Simulation summary

crystal  symmetry  method  remark  result
Fm-3m CaTe(100) on P63mc AlN(10-10)  -  r²SCAN+rVV10  -  work of separation 0.807 J/m^2; minimum distance across the interface d_min 2.41 angstrom; interface dipole potential -0.323 eV
CaZn₂P₂(101̄1)/SnO₂(100) heterostructure  -  r²SCAN+rVV10 with HSE06 band edges  -  VBO (CaZn₂P₂ − SnO₂) 3.39 eV; CBO (CaZn₂P₂ − SnO₂) 2.04 eV
R-3m Ge4As2Te7(0001) on P21/c TaON(100)  -  r²SCAN+rVV10  -  work of separation 0.324 J/m^2; minimum distance across the interface d_min 2.97 angstrom; interface dipole potential -0.584 eV
Al2Ti5N3  R-3m  r2SCAN  -  volume 12.3 Å³/atom
I4/mmm Ca4Bi2O(001) on P3221 SiO2(01-11)  -  r²SCAN+rVV10 with HSE06 band edges  -  VBO (Ca₄Bi₂O − SiO₂) 5.42 eV; CBO (Ca₄Bi₂O − SiO₂) -1.53 eV
SnO(001) grown on NaCl(100)  -  r²SCAN+rVV10  -  work of separation 0.296 J/m^2; minimum distance across the interface d_min 3.30 angstrom; interface dipole potential 0.0894 eV
InGaP₂(100) [zincblende (110)]/BaSnO₃(100) heterostructure, coincidence cell 2  -  r²SCAN+rVV10 with HSE06 band edges  -  VBO (InGaP₂ − BaSnO₃) 2.21 eV; CBO (InGaP₂ − BaSnO₃) 1.41 eV
Y–ZnS(001) interface  -  r²SCAN with HSE06 band edges  this method failed a lab check: a barrier's change between two contacts on one III–V crystal; this method failed a lab check: a barrier's change between two nitrides or other such compounds on Si or Ge  electron injection barrier 0.826 eV; hole injection barrier 2.53 eV
hexagonal NbN(101̄2) grown on TaMoN(001)  -  r²SCAN+rVV10  -  work of separation 3.11 J/m^2; minimum distance across the interface d_min 2.07 angstrom; ΔΦ (NbN relative to TaMoN) 1.37 eV
hexagonal Hf₃Rh₂In₃  #189  r²SCAN, for its lowest face  -  surface energy 1.53 J/m^2; workfunction ϕ 4.16 eV
Ni(111) on SnO2(110) (rutile structure)  -  r²SCAN+rVV10 with HSE06 band edges  -  electron injection barrier 0.00330 eV
In0.1875Ga0.8125Sb/In0.375Al0.625As0.5Sb0.5 on In0.25Al0.75Sb(001)  -  HSE06+SOC  -  CBO (In₀.₃₇₅Al₀.₆₂₅As₀.₅Sb₀.₅ − In₀.₁₈₇₅Ga₀.₈₁₂₅Sb) 0.298 eV; VBO (In₀.₁₈₇₅Ga₀.₈₁₂₅Sb − In₀.₃₇₅Al₀.₆₂₅As₀.₅Sb₀.₅) 0.406 eV; calculated band gap of In₀.₁₈₇₅Ga₀.₈₁₂₅Sb 0.232 eV; calculated band gap of In₀.₃₇₅Al₀.₆₂₅As₀.₅Sb₀.₅ 0.937 eV
Pm-3m ScAl3(110) on F-43m CdS(110)  -  r²SCAN+rVV10  this method failed a lab check: work of separation  work of separation 1.52 J/m^2
P42/mnm MgF2(101) on Pnma NdBO3(011)  -  r²SCAN+rVV10 with HSE06 band edges  4f levels left out  VBO (MgF₂ − NdBO₃) -2.51 eV; CBO (MgF₂ − NdBO₃) 0.694 eV
In₀.₃₇₅Al₀.₄₃₇₅Ga₀.₁₈₇₅As₀.₃₁₂₅Sb₀.₆₈₇₅–Al₀.₆₂₅Ga₀.₃₇₅As₀.₃₇₅Sb₀.₆₂₅ heterointerface on a (001) InAs₀.₃₇₅P₀.₆₂₅ substrate  -  HSE06+SOC  -  VBO (In₀.₃₇₅Al₀.₄₃₇₅Ga₀.₁₈₇₅As₀.₃₁₂₅Sb₀.₆₈₇₅ − Al₀.₆₂₅Ga₀.₃₇₅As₀.₃₇₅Sb₀.₆₂₅) 0.276 eV; calculated band gap of In₀.₃₇₅Al₀.₄₃₇₅Ga₀.₁₈₇₅As₀.₃₁₂₅Sb₀.₆₈₇₅ 0.911 eV
BiOI on ZrSe2  -  r²SCAN+rVV10  -  areal binding energy 12.3 meV/Å^2; d_interlayer 3.58 angstrom; interface dipole energy -0.133 eV